formula, system, method, shortest Si-Al distance from the solute [angstrom], shortest Si-Sc distance from the solute [angstrom], Bader charge of solute Si [e], V_Voronoi of the Si solute [Å3]
silicon substituted for aluminum at the symmetrical Σ11 (113)[1-10] tilt boundary in Al₃Sc with the L1_2 structure, "ground-state solute position, one solute per 1.11 nm² of boundary", r²SCAN, 2.79, 2.79, -1.69, 17.2